DFT results

compound, case, functional, remark, C_Q (e²qQ/h) of ¹⁷O [MHz], quadrupolar asymmetry parameter η_Q
low-density amorphous structure of InGaZnO4 at 4.75 grams per cubic centimetre, "O atom (of a hydroxyl; neighbours Ga at 1.92 Å (which has 4 O), In at 2.15 Å (5 O); H at 0.973 Å; 0.97 Å from the defect) at interstitial H (charge +1; as a hydroxyl; nearest metals Ga at 2.6 Å, In at 2.8 Å, Ga at 2.9 Å, Zn at 3.0 Å and Zn at 3.4 Å)", r²SCAN, such values missed their lab check; a learned potential made the glass, -6.50, 0.60